Calculated properties

rev-vdW-DF2//r2SCAN+rVV10 predicts that the reaction O-W(NtBu)2(NMe2)* + NH3 → O-W(NtBu)2(NH2)* + HNMe2 (co-reactant's ligand exchange; following O-H* + W(NtBu)2(NMe2)2 → O-W(NtBu)2(NMe2)* + HNMe2; the grafted W is bonded to one O of the surface) on α-cristobalite SiO2(101) at a hydroxyl coverage of 4.9 nm⁻² (one OH per silanol Si) (cell area 1.63 nm²) (remark: r2SCAN+rVV10 missed its lab check on barriers; a higher saddle may lie on the way) has a transition-state energy above the adsorbed reactants of 0.94 eV, a TS energy relative to isolated reactants of 0.25 eV, a ΔE‡_rev (from an intermediate) of 0.07 eV and an overall barrier for reaction and desorption, taken as the largest uphill energy difference from any earlier to any later state of 1.21 eV.
HSE06-D3(BJ)//r2SCAN+rVV10 with a ωB97M-V cluster correction predicts that the etch step (*Ge)GeF3 + H2O(g) → *GeH + GeF3(OH)(g) (H2O breaking the last Ge-Ge back bond; once the site has reacted with 2 F2) on F-terminated Ge(100)-(2×1) (one F per dimer atom) (cell area 1.28 nm²) (remark: r2SCAN+rVV10 missed its lab check on barriers; a barrierless path may exist; a higher saddle may lie on the way; other bonds change too; the saddle covers only a later part of the step) has an intrinsic activation barrier (referenced to the adsorbed reactants) of 1.73 eV and a TS energy relative to isolated reactants of 0.86 eV.
r2SCAN+rVV10 predicts that the etch step F(g) → F (on its neighbour Si), with none of the surface's bonds parted (the first reaction of F• near the C-Si back bond of (*Si)2(*SiF)CF; C in place of the reacting Si atom) on Si(100)-(2×1), with one F on each dimer atom (1.18 nm² cell) (remark: this method missed its lab check on barriers; another bond may react more easily; no saddle was found; semilocal DFT tends to lower or remove radicals' barriers) has an activation barrier relative to the initial state of 0.00 eV.